Relaxed structures from a DFT study of these cases:
- N on Si's site with added H near the interface of SiO2 on Si(001) (model 3)
- N on Si's site near the interface of SiO2 on Si(001) (model 3)

They can include metastable forms and reference structures, such as a clean host or a free molecule. Learned potentials proposed many of the starting structures, and made any amorphous part.

A periodic cell (H7NO69Si132), relaxed in r2SCAN:
209
Lattice="10.8886 0 0 0 10.8886 0 0.5359 0.1607 30.0152" pbc="T T T"
O 2.777 8.222 0.165
O 8.288 2.737 0.255
Si 1.623 7.129 0.62
Si 3.897 9.345 0.639
Si 1.251 1.32 0.733
Si 4.369 4.14 0.651
Si 7.217 1.596 0.787
Si 9.403 3.806 0.843
Si 7.407 7.426 0.79
Si 9.102 9.146 0.769
Si 2.785 5.444 1.874
Si 2.792 0.067 1.982
Si 8.296 5.565 1.971
Si 0.049 8.237 1.98
Si 5.528 8.247 1.976
Si 5.648 2.811 2.072
Si 8.265 10.895 2.131
Si 10.892 2.646 2.201
Si 4.189 1.426 3.33
Si 1.447 4.122 3.347
Si 4.16 6.808 3.309
Si 6.949 4.229 3.403
Si 9.681 6.823 3.403
Si 1.397 9.608 3.354
Si 6.806 9.601 3.431
Si 9.581 1.33 3.572
Si 2.821 2.772 4.705
Si 5.531 5.521 4.748
Si 2.746 8.188 4.675
Si 8.246 8.2 4.717
Si 5.488 0.085 4.764
Si 8.258 2.85 4.798
Si 0.125 5.468 4.779
Si 0.093 10.874 4.843
Si 4.095 9.568 6.034
Si 1.454 1.414 6.097
Si 6.863 1.477 6.077
Si 4.17 4.144 6.081
Si 6.902 6.873 6.127
Si 9.642 4.176 6.2
Si 1.419 6.853 6.164
Si 9.582 9.522 6.155
Si 8.232 0.108 7.395
Si 5.47 8.244 7.389
Si 2.787 10.921 7.441
Si 10.994 2.739 7.495
Si 5.52 2.796 7.455
Si 2.84 5.494 7.477
Si 8.272 5.574 7.581
Si 10.88 8.164 7.592
Si 6.718 9.756 8.658
Si 9.63 1.339 8.839
Si 4.125 1.442 8.762
Si 1.491 4.097 8.816
Si 6.939 4.09 8.82
Si 4.242 6.843 8.832
Si 1.469 9.523 8.81
Si 9.563 6.873 9.17
H 7.544 8.906 9.534
Si 5.452 0.135 10.13
Si 8.295 2.721 10.202
Si 2.842 2.752 10.182
Si 11.048 5.397 10.214
Si 5.718 5.544 10.174
Si 2.847 8.177 10.185
Si 10.916 10.744 10.179
N 8.739 7.683 10.572
Si 7.329 6.883 11.426
Si 9.537 9.111 11.396
Si 1.498 1.267 11.5
Si 6.891 1.352 11.526
Si 4.326 4.103 11.518
Si 1.56 6.727 11.547
Si 4.235 9.566 11.504
Si 9.72 4.021 11.579
Si 5.75 8.205 12.692
Si 8.216 10.667 12.68
Si 11.097 2.627 12.872
Si 2.979 5.408 12.897
Si 8.385 5.404 12.94
Si 11.012 8.021 12.859
Si 2.882 10.882 12.936
Si 5.601 2.742 12.97
Si 9.629 1.153 13.968
Si 4.422 6.852 14.118
Si 1.487 9.386 14.125
Si 1.609 4.008 14.222
Si 7.009 4.106 14.333
Si 6.918 9.489 14.252
Si 4.227 1.385 14.363
Si 9.716 6.736 14.358
Si 8.425 2.563 15.434
Si 10.923 10.679 15.377
Si 2.914 8.106 15.452
Si 11.148 5.334 15.599
Si 5.826 5.718 15.645
Si 8.299 8.154 15.638
Si 5.608 10.875 15.657
Si 3.084 2.937 15.761
O 1.073 0.861 16.061
Si 10.124 3.57 16.724
Si 7.305 1.116 16.898
Si 4.261 4.6 16.859
Si 1.848 6.525 16.866
Si 4.033 9.586 16.852
Si 9.434 9.719 16.904
Si 0.845 1.965 17.225
O 2.364 2.556 17.243
Si 6.953 7.104 17.263
O 3.061 5.577 17.431
O 8.378 10.872 17.427
H 3.087 10.498 17.555
H 9.621 3.929 18.061
O 5.069 3.995 18.138
O 6.816 1.994 18.185
O 1.121 7.219 18.153
O 10.01 8.965 18.244
Si 5.399 8.514 18.37
O 0.335 1.167 18.538
Si 6.363 3.385 18.876
O 7.601 4.441 18.93
O 9.62 6.397 18.947
Si 10.667 7.649 18.938
Si 8.036 6.006 19.139
O 5.999 9.801 19.224
O 4.768 7.502 19.512
Si 10.95 1.2 20.128
O 5.894 3.075 20.375
O 11.095 8.089 20.437
O 9.361 1.149 20.501
O 0.707 2.569 20.662
O 7.765 6.322 20.727
Si 5.671 10.377 20.711
O 0.73 10.739 20.744
O 4.683 0.765 20.757
O 3.294 2.957 20.983
Si 4.571 7.646 21.12
Si 4.748 2.319 21.218
O 1.609 4.939 21.406
Si 10.96 9.399 21.382
O 7.061 10.864 21.35
O 3.047 7.245 21.482
O 4.941 9.176 21.528
Si 8.621 0.214 21.614
Si 1.82 3.32 21.553
O 9.375 9.669 21.615
O 5.53 6.651 21.946
Si 7.03 6.102 22.163
Si 2.342 6.055 22.323
O 7 4.544 22.627
O 5.227 2.509 22.757
O 0.791 9.137 22.796
O 8.767 0.912 23.058
O 1.579 2.784 23.056
O 3.49 5.237 23.12
O 1.351 6.672 23.435
O 7.702 6.961 23.365
Si 6.218 3.489 23.589
H 2.01 3.211 23.804
Si 0.663 8.034 23.966
O 10.017 7.709 24.264
O 7.234 2.553 24.425
Si 8.105 1.192 24.497
O 5.351 4.341 24.663
Si 3.936 5.111 24.659
Si 8.568 7.21 24.71
O 7.184 10.803 24.931
O 2.756 4.212 25.327
O 4.065 6.568 25.332
O 1.341 8.588 25.306
O 9.328 1.43 25.526
O 8.686 5.809 25.532
O 7.948 8.368 25.673
O 5.429 8.837 25.735
Si 6.877 9.56 25.934
H 2.792 10.586 25.868
O 0.747 2.712 26.161
Si 4.538 7.662 26.431
Si 2.12 9.421 26.452
Si 10.15 2.242 26.647
Si 2.027 3.581 26.625
O 9.336 3.608 26.993
Si 8.948 5.187 27.006
O 3.236 8.391 27.066
O 3.1 2.624 27.358
O 5.272 4.164 27.437
O 6.915 10.191 27.436
O 5.398 6.845 27.545
O 1.62 4.797 27.601
O 1.071 9.943 27.576
O 10.167 6.031 27.695
O 5.36 1.458 27.758
O 10.352 1.201 27.88
O 7.591 5.36 27.862
Si 4.551 2.83 28.034
Si 6.006 5.454 28.12
Si 6.136 0.238 28.506
Si 0.56 5.538 28.567
Si 11.009 10.778 28.587
O 9.886 9.778 29.206
O 1.349 6.742 29.304
O 5.075 10.2 29.312
H 7.652 7.354 29.371
O 7.191 0.934 29.507
O 4.393 3.129 29.621
O 10.888 4.46 29.625
O 5.732 5.38 29.723
H 2.305 2.441 29.77
O 0.95 0.36 29.889

A periodic cell (H7NO69Si132, charge +1, net moment 1 μB), relaxed in r2SCAN:
209
Lattice="10.8886 0 0 0 10.8886 0 0.5359 0.1607 30.0152" pbc="T T T"
O 2.836 8.212 0.16
O 8.338 2.731 0.254
Si 4.43 4.132 0.637
Si 1.679 7.122 0.606
Si 3.956 9.336 0.625
Si 1.311 1.315 0.719
Si 7.272 1.585 0.778
Si 9.453 3.801 0.834
Si 7.489 7.414 0.784
Si 9.18 9.139 0.775
Si 2.843 5.437 1.855
Si 5.604 8.237 1.95
Si 2.859 0.06 1.97
Si 8.351 5.548 1.978
Si 0.135 8.235 1.992
Si 5.705 2.796 2.067
Si 8.331 10.889 2.124
Si 0.064 2.646 2.179
Si 4.252 1.409 3.334
Si 1.509 4.112 3.327
Si 4.247 6.789 3.272
Si 7.009 4.194 3.411
Si 9.745 6.819 3.385
Si 1.51 9.598 3.371
Si 6.868 9.595 3.415
Si 9.657 1.324 3.551
Si 2.881 2.765 4.695
Si 0.19 5.466 4.748
Si 5.573 5.487 4.731
Si 2.919 8.19 4.676
Si 8.307 8.196 4.694
Si 5.564 0.069 4.773
Si 8.329 2.812 4.805
Si 0.186 10.889 4.819
Si 1.538 1.411 6.104
Si 6.929 1.439 6.107
Si 4.225 4.113 6.09
Si 1.564 6.831 6.067
Si 6.95 6.845 6.077
Si 4.262 9.548 6.127
Si 9.667 9.532 6.096
Si 9.71 4.168 6.169
Si 8.32 0.066 7.426
Si 0.176 8.175 7.418
Si 2.878 10.911 7.449
Si 0.168 2.758 7.474
Si 5.582 2.77 7.469
Si 2.885 5.481 7.463
Si 8.287 5.547 7.513
Si 5.662 8.178 7.518
Si 4.257 1.355 8.797
Si 9.68 1.397 8.83
Si 1.489 4.14 8.822
Si 6.951 4.116 8.833
Si 4.245 6.829 8.846
Si 1.505 9.551 8.8
Si 9.61 7 8.868
Si 7.125 9.508 8.867
H 9.384 9.259 9.022
N 8.792 8.669 9.625
Si 2.874 2.727 10.164
Si 8.295 2.741 10.196
Si 5.583 5.441 10.196
Si 10.964 5.504 10.19
Si 2.849 8.191 10.178
Si 5.625 10.875 10.185
Si 11.039 10.899 10.181
Si 9.535 9.409 11.285
Si 1.528 1.361 11.524
Si 4.228 4.069 11.549
Si 1.512 6.772 11.525
Si 4.198 9.575 11.532
Si 6.876 1.411 11.553
Si 9.666 4.093 11.559
Si 6.887 6.723 11.64
Si 10.865 8.043 12.743
Si 8.17 10.747 12.715
Si 5.556 8.201 12.841
Si 11.048 2.694 12.855
Si 2.891 5.426 12.899
Si 2.838 10.908 12.944
Si 5.538 2.754 12.995
Si 8.301 5.412 12.958
Si 9.587 1.225 13.987
Si 1.358 9.412 14.057
Si 1.543 4.036 14.237
Si 4.258 6.849 14.221
Si 9.636 6.773 14.333
Si 6.873 9.501 14.256
Si 4.182 1.387 14.389
Si 6.935 4.117 14.367
Si 10.859 10.72 15.371
Si 8.357 2.586 15.468
Si 2.746 8.144 15.473
Si 11.069 5.363 15.592
Si 8.243 8.176 15.648
Si 5.753 5.736 15.673
Si 5.557 10.872 15.675
Si 3.031 2.957 15.764
O 1.042 0.863 16.061
Si 10.07 3.586 16.735
Si 7.244 1.118 16.922
Si 4.197 4.611 16.886
Si 1.755 6.54 16.89
Si 3.946 9.596 16.851
Si 9.387 9.737 16.913
Si 0.799 1.972 17.224
O 2.311 2.577 17.241
Si 6.892 7.125 17.267
O 2.989 5.598 17.417
O 8.326 10.881 17.441
H 3.048 10.548 17.562
H 9.593 3.948 18.081
O 6.741 2.005 18.191
O 4.982 3.996 18.169
O 1.06 7.203 18.199
O 9.979 8.978 18.236
Si 5.326 8.523 18.371
O 11.176 1.176 18.532
Si 6.294 3.395 18.892
O 7.53 4.455 18.904
O 9.55 6.415 18.931
Si 10.603 7.659 18.961
Si 7.973 6.014 19.14
O 5.917 9.824 19.202
O 4.735 7.497 19.514
Si 10.921 1.203 20.13
O 5.855 3.086 20.395
O 9.332 1.149 20.493
O 11.023 8.095 20.457
O 0.686 2.568 20.658
O 7.723 6.319 20.726
Si 5.636 10.381 20.711
O 0.704 10.737 20.73
O 4.656 0.77 20.783
O 3.267 2.953 21.026
Si 4.545 7.64 21.128
Si 4.722 2.32 21.254
O 7.044 10.848 21.321
O 1.583 4.938 21.409
Si 10.938 9.411 21.401
O 3.021 7.242 21.481
O 4.921 9.17 21.526
Si 8.592 0.23 21.62
Si 1.784 3.32 21.57
O 9.361 9.695 21.665
O 5.505 6.647 21.953
Si 7.004 6.096 22.174
Si 2.322 6.05 22.326
O 6.99 4.537 22.63
O 5.225 2.502 22.784
O 0.808 9.144 22.792
O 8.72 0.964 23.044
O 1.515 2.794 23.071
O 3.475 5.235 23.119
O 1.338 6.669 23.442
O 7.686 6.955 23.367
Si 6.215 3.491 23.609
H 1.965 3.205 23.816
Si 0.661 8.039 23.962
O 10.006 7.734 24.23
Si 8.102 1.21 24.508
O 7.222 2.568 24.469
O 5.35 4.361 24.667
Si 3.931 5.12 24.654
Si 8.575 7.21 24.697
O 7.202 10.804 24.935
O 2.763 4.212 25.328
O 4.065 6.579 25.326
O 1.334 8.581 25.31
O 9.346 1.44 25.518
O 8.727 5.808 25.515
O 7.958 8.356 25.673
O 5.444 8.843 25.74
H 2.811 10.576 25.824
Si 6.897 9.556 25.931
O 0.776 2.7 26.181
Si 4.55 7.666 26.427
Si 2.138 9.423 26.431
Si 10.169 2.242 26.646
Si 2.058 3.574 26.631
O 9.364 3.613 26.995
Si 8.984 5.194 26.991
O 3.249 8.397 27.061
O 3.144 2.623 27.358
O 5.319 4.162 27.433
O 6.959 10.181 27.436
O 5.408 6.843 27.542
O 1.665 4.791 27.613
O 1.106 9.965 27.562
O 10.208 6.034 27.683
O 5.412 1.457 27.75
O 7.628 5.386 27.846
O 10.358 1.199 27.884
Si 4.6 2.826 28.023
Si 6.042 5.461 28.105
Si 6.183 0.235 28.495
Si 0.598 5.545 28.556
Si 11.046 10.786 28.577
O 9.945 9.769 29.216
O 1.384 6.749 29.303
O 5.119 10.202 29.305
H 7.748 7.337 29.364
O 7.238 0.922 29.508
O 4.455 3.117 29.617
O 10.926 4.473 29.623
O 5.787 5.378 29.717
H 2.378 2.438 29.767
O 0.994 0.369 29.879

A periodic cell (H7NO69Si132, charge +1, net moment 1 μB), relaxed in r2SCAN:
209
Lattice="10.8886 0 0 0 10.8886 0 0.5359 0.1607 30.0152" pbc="T T T"
O 2.795 8.228 0.162
O 8.307 2.743 0.252
Si 4.386 4.144 0.639
Si 1.639 7.135 0.606
Si 3.915 9.35 0.63
Si 1.266 1.325 0.724
Si 7.236 1.6 0.774
Si 9.421 3.813 0.836
Si 7.425 7.427 0.783
Si 9.122 9.149 0.756
Si 2.801 5.45 1.86
Si 2.813 0.073 1.973
Si 8.31 5.566 1.968
Si 0.072 8.246 1.97
Si 5.545 8.249 1.969
Si 5.668 2.815 2.06
Si 8.288 10.899 2.117
Si 10.911 2.655 2.194
Si 4.215 1.429 3.321
Si 1.466 4.133 3.335
Si 4.176 6.807 3.3
Si 1.428 9.611 3.349
Si 6.966 4.222 3.402
Si 9.698 6.835 3.384
Si 6.831 9.604 3.414
Si 9.603 1.332 3.559
Si 2.845 2.781 4.687
Si 5.544 5.517 4.738
Si 2.78 8.194 4.678
Si 8.262 8.203 4.705
Si 5.524 0.087 4.752
Si 8.277 2.838 4.797
Si 0.144 5.491 4.757
Si 0.119 10.88 4.828
Si 4.163 9.562 6.034
Si 1.485 1.42 6.074
Si 6.89 1.456 6.092
Si 4.186 4.142 6.076
Si 6.917 6.867 6.111
Si 9.608 9.526 6.134
Si 9.658 4.2 6.163
Si 1.431 6.867 6.158
Si 2.846 0.045 7.401
Si 8.266 0.068 7.421
Si 0.145 2.79 7.44
Si 5.54 2.788 7.448
Si 5.533 8.233 7.425
Si 2.849 5.505 7.459
Si 8.274 5.565 7.558
Si 10.874 8.174 7.588
Si 1.532 9.517 8.747
Si 6.803 9.697 8.719
Si 4.171 1.421 8.764
Si 9.628 1.437 8.77
Si 1.495 4.129 8.807
Si 6.939 4.095 8.814
Si 4.234 6.849 8.825
Si 9.509 6.893 9.145
Si 0.312 0.178 9.959
Si 5.496 0.088 10.14
Si 8.293 2.74 10.21
Si 2.89 2.792 10.155
Si 11.015 5.422 10.199
Si 5.671 5.521 10.157
Si 2.851 8.186 10.192
N 8.554 7.721 10.495
H 10.17 9.946 10.608
Si 7.212 6.853 11.414
Si 1.582 1.376 11.544
Si 6.88 1.366 11.525
Si 4.319 4.115 11.534
Si 1.544 6.726 11.529
Si 9.301 8.939 11.54
Si 4.227 9.571 11.518
Si 9.706 4.047 11.58
Si 5.702 8.195 12.721
Si 8.154 10.689 12.727
Si 11.075 2.657 12.883
Si 2.953 5.413 12.901
Si 8.344 5.413 12.931
Si 10.987 7.983 12.864
Si 2.883 10.887 12.949
Si 5.587 2.744 12.98
Si 9.623 1.155 13.973
Si 4.384 6.847 14.143
Si 1.446 9.399 14.108
Si 1.588 4.021 14.24
Si 6.989 4.111 14.341
Si 6.874 9.478 14.284
Si 4.217 1.39 14.38
Si 9.675 6.723 14.376
Si 8.404 2.561 15.435
Si 10.904 10.683 15.389
Si 2.869 8.114 15.45
Si 11.118 5.33 15.619
Si 5.807 5.722 15.659
Si 8.276 8.157 15.656
Si 5.575 10.873 15.686
Si 3.068 2.946 15.772
O 1.066 0.862 16.056
Si 10.104 3.555 16.736
Si 7.282 1.118 16.908
Si 4.243 4.607 16.875
Si 1.818 6.534 16.876
Si 3.989 9.584 16.866
Si 9.416 9.723 16.92
Si 0.834 1.954 17.234
O 2.349 2.557 17.246
Si 6.931 7.107 17.277
O 3.038 5.589 17.425
O 8.36 10.879 17.429
H 3.044 10.498 17.566
H 9.587 3.91 18.069
O 6.795 2.008 18.181
O 5.045 4.002 18.152
O 1.103 7.231 18.16
O 9.993 8.968 18.251
Si 5.369 8.515 18.381
O 11.215 1.148 18.537
Si 6.344 3.393 18.89
O 7.582 4.448 18.926
O 9.604 6.4 18.939
Si 10.649 7.653 18.955
Si 8.023 6.008 19.152
O 5.965 9.812 19.215
O 4.753 7.496 19.515
Si 10.948 1.193 20.134
O 5.885 3.075 20.384
O 11.078 8.09 20.448
O 9.358 1.141 20.496
O 0.709 2.567 20.646
O 7.759 6.326 20.733
Si 5.661 10.377 20.716
O 0.731 10.734 20.747
O 4.678 0.767 20.771
O 3.29 2.956 20.995
Si 4.56 7.641 21.129
Si 4.741 2.319 21.237
O 7.063 10.85 21.335
O 1.601 4.937 21.407
Si 10.961 9.4 21.4
O 3.037 7.242 21.485
O 4.936 9.17 21.527
Si 8.617 0.215 21.618
Si 1.81 3.318 21.556
O 9.379 9.675 21.637
O 5.524 6.645 21.945
Si 7.024 6.101 22.173
Si 2.336 6.049 22.328
O 7.002 4.541 22.626
O 5.229 2.509 22.77
O 0.805 9.133 22.803
O 8.754 0.933 23.051
O 1.555 2.779 23.054
O 3.489 5.232 23.118
O 1.351 6.665 23.444
O 7.692 6.964 23.37
Si 6.222 3.493 23.599
H 1.993 3.194 23.804
Si 0.664 8.028 23.973
O 10.013 7.71 24.25
O 7.235 2.562 24.441
Si 8.106 1.2 24.5
O 5.357 4.354 24.665
Si 3.938 5.115 24.656
Si 8.569 7.212 24.709
O 7.19 10.806 24.927
O 2.763 4.21 25.325
O 4.062 6.574 25.327
O 1.332 8.577 25.32
O 9.336 1.431 25.524
O 8.692 5.81 25.53
O 7.957 8.37 25.675
O 5.437 8.84 25.727
H 2.792 10.583 25.84
Si 6.884 9.562 25.928
O 0.756 2.712 26.16
Si 4.544 7.668 26.423
Si 2.128 9.424 26.445
Si 10.158 2.246 26.643
Si 2.035 3.582 26.622
O 9.346 3.612 26.995
Si 8.956 5.19 27.002
O 3.247 8.4 27.064
O 3.107 2.626 27.362
O 5.28 4.168 27.435
O 6.926 10.192 27.431
O 5.405 6.849 27.538
O 1.631 4.8 27.598
O 1.095 9.958 27.579
O 10.174 6.036 27.695
O 5.373 1.464 27.755
O 10.361 1.209 27.882
O 7.601 5.364 27.862
Si 4.561 2.833 28.029
Si 6.015 5.461 28.11
Si 6.151 0.243 28.496
Si 0.571 5.546 28.557
Si 11.023 10.787 28.581
O 9.903 9.779 29.199
O 1.361 6.752 29.296
O 5.093 10.208 29.312
H 7.668 7.351 29.366
O 7.208 0.937 29.501
O 4.408 3.129 29.62
O 10.909 4.475 29.63
O 5.743 5.388 29.718
H 2.321 2.445 29.762
O 0.952 0.366 29.897

A periodic cell (H7NO69Si132, charge +1, net moment 1 μB), relaxed in r2SCAN:
209
Lattice="10.8886 0 0 0 10.8886 0 0.5359 0.1607 30.0152" pbc="T T T"
O 2.837 8.217 0.157
O 8.34 2.736 0.251
Si 4.43 4.135 0.637
Si 1.68 7.127 0.602
Si 3.958 9.339 0.623
Si 1.311 1.32 0.719
Si 7.274 1.589 0.774
Si 9.453 3.807 0.832
Si 7.487 7.416 0.788
Si 9.181 9.142 0.775
Si 2.844 5.443 1.853
Si 2.865 0.066 1.966
Si 8.352 5.549 1.982
Si 0.138 8.24 1.989
Si 5.601 8.241 1.952
Si 5.708 2.8 2.065
Si 8.333 10.895 2.121
Si 0.066 2.657 2.178
Si 4.258 1.414 3.334
Si 1.511 4.121 3.328
Si 4.244 6.793 3.276
Si 7.011 4.192 3.417
Si 9.748 6.824 3.382
Si 1.518 9.602 3.366
Si 6.871 9.601 3.411
Si 9.658 1.334 3.547
Si 2.887 2.773 4.69
Si 0.19 5.475 4.748
Si 5.576 5.493 4.731
Si 2.912 8.191 4.686
Si 8.31 8.202 4.688
Si 5.571 0.072 4.773
Si 8.325 2.806 4.816
Si 0.197 10.903 4.802
Si 1.544 1.419 6.097
Si 6.938 1.421 6.128
Si 4.229 4.119 6.09
Si 1.545 6.842 6.086
Si 6.955 6.853 6.074
Si 4.27 9.549 6.123
Si 9.68 9.548 6.072
Si 9.708 4.178 6.164
Si 8.367 0.054 7.435
Si 0.164 8.225 7.426
Si 2.895 10.924 7.437
Si 0.177 2.776 7.462
Si 5.589 2.775 7.469
Si 2.887 5.489 7.463
Si 8.3 5.568 7.513
Si 5.68 8.193 7.519
Si 4.265 1.359 8.798
Si 9.691 1.42 8.813
Si 1.491 4.149 8.822
Si 6.961 4.125 8.828
Si 4.251 6.84 8.841
Si 1.528 9.564 8.783
Si 9.612 7.057 8.858
Si 7.181 9.508 8.862
N 8.569 8.449 9.835
Si 11.018 10.881 10.124
Si 2.847 2.702 10.161
Si 8.295 2.743 10.191
Si 5.546 5.407 10.186
Si 10.957 5.526 10.171
Si 2.849 8.193 10.172
Si 5.645 10.869 10.167
H 7.952 7.83 10.425
Si 9.537 9.413 11.237
Si 1.494 1.329 11.514
Si 6.877 1.408 11.547
Si 4.199 4.041 11.549
Si 9.666 4.101 11.544
Si 1.508 6.775 11.519
Si 4.204 9.577 11.518
Si 6.759 6.603 11.758
Si 10.859 8.054 12.727
Si 8.18 10.744 12.698
Si 11.04 2.692 12.844
Si 2.88 5.424 12.894
Si 5.522 8.205 12.869
Si 2.832 10.901 12.934
Si 5.533 2.745 12.992
Si 8.302 5.378 12.985
Si 9.58 1.226 13.983
Si 1.353 9.407 14.055
Si 1.535 4.03 14.23
Si 4.232 6.842 14.238
Si 6.881 9.5 14.249
Si 9.635 6.777 14.324
Si 4.176 1.378 14.383
Si 6.926 4.094 14.385
Si 10.854 10.72 15.364
Si 8.35 2.568 15.48
Si 2.725 8.139 15.487
Si 11.064 5.359 15.586
Si 8.241 8.17 15.645
Si 5.746 5.73 15.675
Si 5.556 10.866 15.67
Si 3.027 2.95 15.756
O 1.036 0.861 16.059
Si 10.064 3.584 16.732
Si 3.943 9.592 16.849
Si 7.241 1.103 16.931
Si 4.192 4.6 16.885
Si 1.748 6.527 16.899
Si 9.387 9.729 16.909
Si 0.795 1.97 17.221
O 2.308 2.574 17.235
Si 6.886 7.121 17.264
O 2.983 5.585 17.418
O 8.32 10.863 17.448
H 3.053 10.553 17.558
H 9.592 3.949 18.079
O 6.74 1.991 18.201
O 4.977 3.976 18.163
O 1.057 7.179 18.215
O 9.988 8.969 18.227
Si 5.323 8.521 18.371
O 11.171 1.177 18.529
Si 6.291 3.386 18.891
O 7.523 4.45 18.896
O 9.541 6.411 18.932
Si 10.599 7.65 18.965
Si 7.965 6.008 19.137
O 5.913 9.824 19.201
O 4.736 7.495 19.515
Si 10.918 1.203 20.128
O 5.853 3.089 20.397
O 9.329 1.151 20.492
O 11.014 8.093 20.459
O 0.685 2.568 20.655
O 7.712 6.312 20.722
Si 5.632 10.382 20.709
O 0.699 10.736 20.727
O 4.653 0.773 20.779
O 3.264 2.955 21.026
Si 4.542 7.641 21.129
Si 4.719 2.322 21.254
O 7.041 10.849 21.32
O 1.578 4.938 21.413
Si 10.932 9.411 21.401
O 3.018 7.24 21.478
O 4.914 9.173 21.523
Si 8.588 0.232 21.618
Si 1.78 3.319 21.57
O 9.357 9.697 21.665
O 5.503 6.653 21.96
Si 7 6.096 22.174
Si 2.32 6.05 22.327
O 6.985 4.537 22.631
O 5.221 2.501 22.785
O 0.804 9.145 22.791
O 8.717 0.967 23.041
O 1.513 2.789 23.069
O 3.474 5.235 23.118
O 1.34 6.672 23.443
O 7.692 6.954 23.362
Si 6.211 3.49 23.61
H 1.959 3.2 23.817
Si 0.661 8.042 23.963
O 10.007 7.734 24.234
Si 8.1 1.211 24.507
O 7.219 2.568 24.469
O 5.346 4.36 24.668
Si 3.928 5.12 24.654
Si 8.574 7.209 24.696
O 7.201 10.804 24.93
O 2.759 4.211 25.325
O 4.062 6.579 25.327
O 1.334 8.587 25.31
O 9.344 1.441 25.517
O 8.723 5.808 25.513
O 7.954 8.356 25.669
O 5.441 8.844 25.74
H 2.816 10.576 25.826
Si 6.895 9.556 25.928
O 0.774 2.701 26.182
Si 4.548 7.666 26.426
Si 2.139 9.426 26.433
Si 10.167 2.243 26.646
Si 2.056 3.575 26.631
O 9.361 3.614 26.994
Si 8.983 5.196 26.989
O 3.247 8.397 27.062
O 3.142 2.626 27.359
O 5.317 4.163 27.433
O 6.96 10.185 27.431
O 5.408 6.844 27.541
O 1.664 4.795 27.61
O 1.109 9.97 27.563
O 5.41 1.459 27.75
O 10.207 6.037 27.679
O 7.627 5.388 27.846
O 10.355 1.2 27.883
Si 4.598 2.829 28.024
Si 6.041 5.462 28.105
Si 6.185 0.238 28.493
Si 0.597 5.55 28.553
Si 11.045 10.789 28.578
O 9.946 9.769 29.214
O 1.384 6.754 29.298
O 5.125 10.202 29.302
H 7.75 7.334 29.369
O 7.24 0.928 29.503
O 4.455 3.12 29.618
O 10.925 4.481 29.621
O 5.786 5.381 29.717
H 2.374 2.445 29.766
O 0.99 0.376 29.881
